First-principles data

## Hf$_3$CrAl$_3$Ge$_2$ (P31m), neutral vacant Al site (VAl), 27-atom supercell, elemental reference states
AM05 results
remark: doubtful: it includes the strain energy of another functional's geometry
defect formation energy: 2.27 eV

## CaLaNi$_4$Ge$_2$ (P$\bar{6}$m2), neutral Ca antisite on the La site (CaLa), 32-atom supercell, elemental reference states
r2SCAN results
defect formation energy: 0.36 eV

## Sc$_5$Sb$_4$Se (Immm), neutral Sb self-interstitial ($\mathrm{Sb_{i}}$), 30-atom supercell, elemental reference states
PET-OMat-S (machine-learned potential) results
defect formation energy: 3.01 eV

## InSb$_4$Te$_7$ (P$\bar{3}$m1), neutral In antisite on the Sb site (InSb) (site 1 of 2), 36-atom supercell, elemental reference states
LDA results
remark: doubtful: it includes the strain energy of another functional's geometry
defect formation energy: -0.44 eV

## Mg$_2$In$_3$ (R$\bar{3}$m), neutral vacant In site (VIn) (next to 6 In and 6 Mg), supercell size: 35 atoms, chemical potential limit: In-rich
r2SCAN results
defect formation energy: 0.97 eV

## AuSnSb (F$\bar{4}$3m), neutral interstitial Cu atom ($\mathrm{Cu_{i}}$), 24-atom supercell, elemental reference states
r2SCAN results
defect formation energy: 1.02 eV

## Rb$_2$TlInO$_4$ (P2/m), neutral vacant In site (VIn), 32-atom supercell, elemental reference states
r2SCAN-L results
remark: doubtful: it includes the strain energy of another functional's geometry
defect formation energy: 8.42 eV

## BaH$_4$O$_2$Br$_2$ (C2/c), neutral vacant O site (VO), 36-atom supercell, elemental reference states
MACE-MPA-0 (machine-learned potential) results
defect formation energy: 3.70 eV

## RhZn$_7$ (Fm$\bar{3}$m), neutral interstitial C atom ($\mathrm{C_{i}}$), supercell size: 32 atoms, chemical potential limit: Zn-rich
r2SCAN+SOC results
remark: doubtful
defect formation energy: 2.90 eV

## Cu2ZnSiSSe3 (P1), neutral Cu vacancy, 40-atom cell, from the pure elements
r2SCAN+SOC results
remark: doubtful: it includes the strain energy of another functional's geometry
defect formation energy: 0.34 eV

## ScAg$_2$GaS$_4$ (I$\bar{4}$), neutral vacant Sc site (VSc), 32-atom supercell, elemental reference states
optPBE-vdW results
remark: doubtful: it includes the strain energy of another functional's geometry
defect formation energy: 6.35 eV

## Hf2V3Rh (R-3m), neutral V-on-Hf antisite, 24-atom cell, from the pure elements
PET-OMat-S (machine-learned potential) results
defect formation energy: 1.12 eV

## Pt$_3$Au (Pmmm), neutral vacant Pt site (VPt) (next to 2 Au and 10 Pt), supercell size: 32 atoms, chemical potential limit: Pt-rich
r2SCAN+SOC results
remark: doubtful: it includes the strain energy of another functional's geometry
defect formation energy: 0.84 eV

## Ni$_3$Zn (I4/mmm), neutral vacant Ni site (VNi) (site 3 of 3), supercell size: 32 atoms, chemical potential limit: Ni-rich
r2SCAN results
defect formation energy: 1.40 eV

## Tl$_2$PbHfSe$_4$ (C2/c), neutral vacant Pb site (VPb), 32-atom supercell, elemental reference states
PBEsol results
defect formation energy: 2.20 eV

## La$_2$Pt$_3$AgSn$_4$ (P$\bar{4}$m2), neutral vacant Pt site (VPt) (5-fold site), 30-atom supercell, elemental reference states
r2SCAN results
defect formation energy: 2.03 eV

## HfZrZn$_4$ (F$\bar{4}$3m), neutral vacant Zn site (VZn), 24-atom supercell, elemental reference states
PET-OMAD-S (machine-learned potential) results
defect formation energy: 1.93 eV

## Ga2PAs (Pmc21), neutral Ga vacancy (site 3 of 4), 32-atom cell, from the pure elements
HSE06 results
remark: doubtful: it includes the strain energy of another functional's geometry
defect formation energy: 4.28 eV

## Pd$_9$Au$_2$Ag (P4/mmm), neutral vacant Au site (VAu), 24-atom supercell, elemental reference states
r2SCAN-L results
remark: doubtful: it includes the strain energy of another functional's geometry
defect formation energy: 1.31 eV

## NbRhCo$_4$ (F$\bar{4}$3m), neutral Nb antisite on the Co site (NbCo), 24-atom supercell, elemental reference states
PET-OMat-S (machine-learned potential) results
defect formation energy: 0.75 eV

## Ba$_7$BiSb$_2$O$_2$ (I4/mmm), neutral vacant Sb site (VSb), 24-atom supercell, elemental reference states
optPBE-vdW results
remark: doubtful: it includes the strain energy of another functional's geometry
defect formation energy: 3.98 eV

## Ca$_2$Pt$_3$InAl$_4$ (P$\bar{4}$m2), neutral vacant Pt site (VPt) (5-fold site), 30-atom supercell, elemental reference states
HSE06 results
remark: doubtful: it includes the strain energy of another functional's geometry
defect formation energy: 3.47 eV

## AuCu$_5$Sn$_3$Bi$_3$ (P3m1), neutral Au antisite on the Sn site (AuSn) (site 2 of 3), 36-atom supercell, elemental reference states
PBEsol results
defect formation energy: 0.59 eV

## Sr$_2$Pd$_3$AgBi$_4$ (P$\bar{4}$m2), neutral Pd antisite on the Bi site (PdBi) (site 3 of 3), 30-atom supercell, elemental reference states
HSE06 results
remark: doubtful: it includes the strain energy of another functional's geometry
defect formation energy: 1.42 eV

## Nb5W2Mo5 (C2/m), neutral Mo vacancy (next to 2 Mo and 6 Nb), 36-atom cell, from the pure elements
r2SCAN+SOC results
defect formation energy: 3.57 eV

## SnSTe (I4$_1$md), neutral S antisite on the Sn site (SSn), 24-atom supercell, elemental reference states
HSE06 results
remark: doubtful: it includes the strain energy of another functional's geometry
defect formation energy: 1.57 eV

## Re$_4$Al$_{11}$ (P$\bar{1}$), neutral vacant Al site (VAl) (site 4 of 6), supercell size: 30 atoms, chemical potential limit: Re-rich
r2SCAN results
defect formation energy: 2.15 eV

## LaYSbTe (R3m), neutral vacant Sb site (VSb), 28-atom supercell, elemental reference states
HSE06 results
remark: doubtful: it includes the strain energy of another functional's geometry
defect formation energy: 3.91 eV

## Ba$_2$MgAg$_3$Zn$_4$ (P$\bar{4}$m2), neutral vacant Ag site (VAg) (4-fold site), 30-atom supercell, elemental reference states
HSE06 results
remark: doubtful: it includes the strain energy of another functional's geometry
defect formation energy: 0.89 eV

## Ca2Au2PSb (P3m1), neutral Ca vacancy (site 1 of 2), 24-atom cell, from the pure elements
r2SCAN results
remark: doubtful
defect formation energy: 3.25 eV

## Sr2NiGe (R3m), neutral Ni-on-Ge antisite, 28-atom cell, from the pure elements
r2SCAN+rVV10 results
defect formation energy: 1.82 eV

## delafossite RhPdO$_2$, neutral vacant Rh site (VRh), 28-atom supercell, elemental reference states
SevenNet-0 (machine-learned potential) results
defect formation energy: 0.63 eV